DFT results

formula & symmetry & system & method & remark & result & experiment \\
\hline
InGa2As2Sb & #44 & Si_Ga, under -1% of biaxial strain in the (001) plane (on the ordered crystal's own axes), 10% Si & DFT (PBEsol) & - & unit-cell parameter a 4.149 Å; lattice parameter b 12.54 Å; lattice constant c 6.022 Å; avg. dopant–NN distance (4 neighbors) 2.459 Å; change in cell volume per atom 0.366 % & - \\
Mn2Co2N & #65 & - & DFT (PBEsol) & - & unit-cell parameter a 5.639 Å; lattice parameter b 6.387 Å; lattice constant c 2.753 Å & - \\
Cu2CdSnO4 & C2/m & Zn substituting for Cu, 12.5% Zn & DFT (PBEsol) & - & unit-cell parameter a 11.83 Å; lattice parameter b 3.274 Å; lattice constant c 5.929 Å; avg. dopant–NN distance (2 neighbors) 1.871 Å; change in cell volume per atom 1.242 % & - \\
BiTeI & P63mc & Se substituting for I, 1 in 8 & r2SCAN+D3(BJ) & - & unit-cell parameter a 4.333 Å; lattice constant c 13.98 Å; avg. dopant–NN distance (3 neighbors) 2.913 Å; change in cell volume per atom -1.949 % & - \\
Pd2Au & Cmcm & - & DFT (PBEsol) & - & unit-cell parameter a 3.932 Å; lattice parameter b 11.87 Å; lattice constant c 3.940 Å; ρ 14.80 g/cc; avg. NN distance rNN 2.775 Å; minimum distance between any two atoms 2.772 Å & - \\
MoSSe & P-6m2 & As substituting for S, 1 in 8 & PBE+D3(BJ) & - & unit-cell parameter a 3.229 Å; lattice constant c 12.19 Å; avg. dopant–NN distance (3 neighbors) 2.537 Å; change in cell volume per atom -0.480 % & - \\
PtPdSi2 & #26 & - & DFT (PBEsol) & - & unit-cell parameter a 3.535 Å; lattice parameter b 6.004 Å; lattice constant c 5.548 Å; ρ 10.09 g/cc; avg. NN distance rNN 2.426 Å; minimum distance between any two atoms 2.412 Å & - \\
ordered Cd0.75Zn0.25Se & #215 & Ag_Zn, 1 in 4 & DFT (PBEsol) & - & unit-cell parameter a 5.989 Å; avg. dopant–NN distance (4 neighbors) 2.579 Å; change in cell volume per atom 0.703 % & - \\
Fe2AlB2 MAB phase & - & C_B, 25% C & DFT (PBE) & - & unit-cell parameter a 2.857 Å; lattice parameter b 11.02 Å; lattice constant c 2.881 Å; avg. dopant–NN distance (2 neighbors) 1.649 Å; change in cell volume per atom -1.032 % & - \\
ordered Ge0.3125Si0.6875 & #6 & - & DFT (PBEsol) & - & unit-cell parameter a 6.756 Å; lattice parameter b 3.900 Å; lattice constant c 12.91 Å & - \\
WMoSi4 & I41/amd & - & DFT (PBEsol) & - & unit-cell parameter a 4.528 Å; lattice constant c 15.65 Å; ρ 8.118 g/cc; avg. NN distance rNN 2.590 Å; minimum distance between any two atoms 2.583 Å & - \\
ordered Cd0.5Zn0.5S & #156 & - & DFT (PBE) & - & unit-cell parameter a 4.008 Å; lattice constant c 13.26 Å & - \\
ordered Sc0.5In0.5N & #123 & - & DFT (PBE) & - & unit-cell parameter a 3.249 Å; lattice constant c 4.653 Å; ρ 6.349 g/cc; avg. NN distance rNN 2.297 Å; minimum distance between any two atoms 2.297 Å & - \\
moncheite (platinum ditelluride) & - & - & DFT (PBEsol) & - & unit-cell parameter a 4.037 Å; lattice constant c 5.121 Å; ρ 10.34 g/cc; avg. NN distance rNN 2.691 Å; minimum distance between any two atoms 2.691 Å & a = 4.01, c = 5.2 Å (CdI2 type (C6)), density = 9.8 g/cm³ (CdI2 type, single crystal, slightly Pt-deficient, trace S, hydrostatic weighing) \\
orthorhombic platinum silicide & - & Ag_Pt, 12.5% Ag & DFT (PBE) & - & unit-cell parameter a 5.696 Å; lattice parameter b 3.638 Å; lattice constant c 6.025 Å; avg. dopant–NN distance (10 neighbors) 2.731 Å; change in cell volume per atom 1.536 % & - \\
copper & - & Pd_Cu, 1 in 27 & DFT (PBE) & - & unit-cell parameter a 3.650 Å; avg. dopant–NN distance (12 neighbors) 2.609 Å; change in cell volume per atom 1.266 % & - \\
pyrite-type silicon diphosphide & #205 & - & DFT (PBEsol) & - & unit-cell parameter a 5.699 Å & a = 5.705 Å (pyrite) \\
SnGe2Se2Te & #156 & - & DFT (PBE) & - & unit-cell parameter a 4.147 Å; lattice constant c 10.71 Å; ρ 5.722 g/cc; avg. NN distance rNN 2.802 Å; minimum distance between any two atoms 2.722 Å & - \\
SnPtSe4 & #164 & Zr_Sn, 1 in 4 & PBE+D3(BJ) & - & unit-cell parameter a 3.804 Å; lattice constant c 10.74 Å; avg. dopant–NN distance (6 neighbors) 2.686 Å; change in cell volume per atom -0.189 % & - \\
ordered MoS0.25Te1.75 & #156 & Cl_Te (site 1 of 7), 14.3% Cl & rev-vdW-DF2 & - & unit-cell parameter a 3.443 Å; lattice constant c 27.55 Å; avg. dopant–NN distance (3 neighbors) 2.613 Å; change in cell volume per atom -2.959 % & - \\
Sn2GeS2Se4 & - & As_Se (site 1 of 4) in a sheet, 25% As & DFT (PBEsol) & - & unit-cell parameter a 3.754 Å; lattice parameter b 18.65 Å; geometric thickness (center to center of the outermost atoms) 4.079 Å; avg. dopant–NN distance (3 neighbors) 2.502 Å; change in the in-plane area per atom -0.073 % & - \\
indium nitride & - & Cd_In, 1 in 18 & DFT (PBE) & - & unit-cell parameter a 3.584 Å; lattice constant c 5.806 Å; avg. dopant–NN distance (4 neighbors) 2.269 Å; change in cell volume per atom 0.335 % & - \\
TaNbCN & #156 & under -0.5% of biaxial strain in the (0001) plane & DFT (PBE) & - & unit-cell parameter a 3.020 Å; lattice constant c 5.512 Å & - \\
diamond (carbon) & - & N_C, 6.25% N & DFT (PBEsol) & - & unit-cell parameter a 3.568 Å; avg. dopant–NN distance (4 neighbors) 1.603 Å; change in cell volume per atom 1.162 % & - \\
defect chalcopyrite CdGa2Se4 & I-4 & Ge substituting for Ga (site 1 of 2), 1 in 10 & r2SCAN meta-GGA & - & unit-cell parameter a 5.811 Å; lattice constant c 10.90 Å; avg. dopant–NN distance (4 neighbors) 2.546 Å; change in cell volume per atom 0.504 % & - \\
ordered In0.75Ga0.25Se & #156 & Sb_Se (site 1 of 4), 1 in 16 & PBE+D3(BJ) & - & unit-cell parameter a 3.988 Å; lattice constant c 16.41 Å; avg. dopant–NN distance (3 neighbors) 2.800 Å; change in cell volume per atom 0.664 % & - \\
BAl3N4 & #215 & - & DFT-LDA & - & unit-cell parameter a 4.168 Å & - \\
cubic perovskite CsCdF3 & Pm-3m & Al substituting for Cd, 25% Al & DFT (PBEsol) & - & unit-cell parameter a 4.438 Å; avg. dopant–NN distance (6 neighbors) 1.857 Å; change in cell volume per atom -1.329 % & - \\
Ga5As2Sb3 & Cm & Si substituting for Sb (site 2 of 3), 1 in 9 & DFT (PBEsol) & doubtful & unit-cell parameter a 7.250 Å; lattice constant c 17.22 Å; avg. dopant–NN distance (4 neighbors) 2.406 Å & - \\
4H-silicon carbide & #186 & P_C (site 2 of 2), 1 in 16 & DFT (PBE) & - & unit-cell parameter a 3.132 Å; lattice constant c 10.26 Å; avg. dopant–NN distance (4 neighbors) 2.180 Å; change in cell volume per atom 3.819 % & - \\
ordered Sb2Se0.5Te2.5 & #12 & - & PBE+D3(BJ) & - & unit-cell parameter a 7.327 Å; lattice parameter b 4.230 Å; lattice constant c 19.86 Å & - \\
thortveitite-type indium disilicate & - & N_O (site 2 of 3), 14.3% N & DFT-LDA & - & unit-cell parameter a 6.595 Å; lattice parameter b 8.612 Å; lattice constant c 4.753 Å; avg. dopant–NN distance (2 neighbors) 1.664 Å; change in cell volume per atom 1.857 % & - \\